Q: What does r2SCAN+rVV10 give for the (001) face of scheelite-type lead molybdenum oxide?
A: The ionization potential is 7.22 eV.